[harmonic transition-state theory on r2SCAN+rVV10//rev-vdW-DF2] elementary step RhCl(CO)₂* → Rh(CO)₂* + Cl* on NH-covered Rh(111) with 6.0 preadsorbed NH per nm², 1.01 nm² cell (remark: the same calculation in rev-vdW-DF2 missed its lab check on clean surfaces' barriers; the barrier may be too high, as the path starts above the reactants' lowest state; the saddle has no imaginary mode on a rigid slab; the slab's lower magnetic state isn't used; may be too fast, as any rise to the separated fragments isn't counted): decadic logarithm of the reactive sticking coefficient at 300 °C in the absence of blocking by the layer = 0.0